Calculated properties

r²SCAN+rVV10 run on (2×1) phase of H-covered Si(001), neutral P atom on Si's site, slab model with a 2.36 nm² lateral cell finished: mean length of the P atom's bonds to the host (in the sixth atomic layer) = 2.34 Å, mean length of the P atom's bonds to the host (in the ninth atomic layer) = 2.34 Å, mean length of the P atom's bonds to the host (in the top atomic layer, without that site's H) = 2.32 Å
r²SCAN+rVV10 run on GaN (0001) surface, 2×2, Ga adatoms, otherwise adsorbate-free, neutral P atom on N's site, slab model with a 1.05 nm² lateral cell (remark: includes a rearrangement of the surface) finished: mean length of the P atom's bonds to the host (in the fourth atomic layer) = 2.34 Å